Simulation summary

MgNa2Cl4 in Pbam, orthorhombic
functional: r2SCAN
stiffness matrix element C11: 53.5 GPa
stiffness matrix element C12: 23.4 GPa
stiffness matrix element C13: 15.6 GPa
stiffness matrix element C22: 40.6 GPa
stiffness matrix element C23: 21.1 GPa
stiffness matrix element C33: 57.3 GPa

Dy2Te4O11 in C2/c, monoclinic
functional: r2SCAN
stiffness matrix element C44: 42.1 GPa
stiffness matrix element C55: 51.7 GPa
stiffness matrix element C66: 52.9 GPa
stiffness matrix element C15: -18.7 GPa
stiffness matrix element C25: -10.3 GPa
stiffness matrix element C35: -23.7 GPa

Ba8As5S in I-4, tetragonal
functional: r²SCAN+rVV10
stiffness matrix element C16: -0.9 GPa

Al16Rh3 in Ccce, orthorhombic
functional: r2SCAN
stiffness matrix element C44: 40.5 GPa
stiffness matrix element C55: 57.9 GPa
stiffness matrix element C66: 44.2 GPa

IrRu2YC in P4/mmm, tetragonal
functional: r2SCAN
stiffness matrix element C11: 436 GPa
stiffness matrix element C12: 131 GPa
stiffness matrix element C13: 138 GPa
stiffness matrix element C33: 483 GPa
stiffness matrix element C44: 125 GPa
stiffness matrix element C66: 127 GPa

CrZn2N3 in Cmc2_1, orthorhombic
functional: r2SCAN
stiffness matrix element C11: 276 GPa
stiffness matrix element C12: 119 GPa
stiffness matrix element C13: 117 GPa
stiffness matrix element C22: 270 GPa
stiffness matrix element C23: 124 GPa
stiffness matrix element C33: 282 GPa

Al9Y2La in R-3m, rhombohedral
functional: r2SCAN
stiffness matrix element C11: 147 GPa
stiffness matrix element C12: 45.3 GPa
stiffness matrix element C13: 48.5 GPa
stiffness matrix element C33: 158 GPa
stiffness matrix element C44: 41.9 GPa
stiffness matrix element C14: -10.4 GPa

AlZn2CuLa in Imm2, orthorhombic
functional: r2SCAN
stiffness matrix element C44: 53.8 GPa
stiffness matrix element C55: 49.5 GPa
stiffness matrix element C66: 20.3 GPa

CaAu6Ga4 in P-6
functional: r2SCAN
remark: elastically unstable
stiffness matrix element C11: 125 GPa
stiffness matrix element C12: 91.5 GPa
stiffness matrix element C13: 58.2 GPa
stiffness matrix element C33: 117 GPa
stiffness matrix element C44: -7.7 GPa

C10H6Cu2N4 in C2/c, monoclinic
functional: r²SCAN+rVV10
stiffness matrix element C46: -0.5 GPa

ErSeI in Pmmn, orthorhombic
functional: r²SCAN+rVV10
stiffness matrix element C44: 11.6 GPa
stiffness matrix element C55: 13.3 GPa
stiffness matrix element C66: 21.7 GPa

Pr2SbO5F in P2_1/c, monoclinic
functional: r2SCAN
stiffness matrix element C46: -1.5 GPa

RuSi in C2/m
functional: r2SCAN
stiffness matrix element C11: 477 GPa
stiffness matrix element C12: 170 GPa
stiffness matrix element C13: 236 GPa
stiffness matrix element C22: 432 GPa
stiffness matrix element C23: 119 GPa
stiffness matrix element C33: 413 GPa

CoCuBaF6 in C2, monoclinic
functional: r²SCAN+U
stiffness matrix element C11: 89.7 GPa
stiffness matrix element C12: 44.6 GPa
stiffness matrix element C13: 51.9 GPa
stiffness matrix element C22: 95.4 GPa
stiffness matrix element C23: 47.5 GPa
stiffness matrix element C33: 80.7 GPa

In3AlO6 in R-3
functional: r2SCAN
stiffness matrix element C15: 21.4 GPa

AuFeY4 in C2/c, monoclinic
functional: r2SCAN
stiffness matrix element C11: 91.9 GPa
stiffness matrix element C12: 19.0 GPa
stiffness matrix element C13: 26.2 GPa
stiffness matrix element C22: 79.7 GPa
stiffness matrix element C23: 36.9 GPa
stiffness matrix element C33: 111 GPa